Calculated properties

Calculations on hexagonal La$_{10}$Ga$_3$Bi$_3$ (P$\bar{6}$2m) with r2SCAN meta-GGA yield an avg. Im ε$_{inter}$ for λ from 800 to 2500 nm of 27.
With r2SCAN meta-GGA, we obtain for Cr2IrAl2B2 (Cmmm) an avg. Im ε$_{inter}$ for λ from 800 to 2500 nm of 14.
Calculations on tetragonal SrMnBi$_2$ (I4/mmm) with r2SCAN+rVV10 yield an avg. Im ε$_{inter}$ for λ from 800 to 2500 nm of 6.2.
With r2SCAN meta-GGA, we obtain for Ti5InGa4 (P4/mmm) an avg. Im ε$_{inter}$ for λ from 800 to 2500 nm of 23.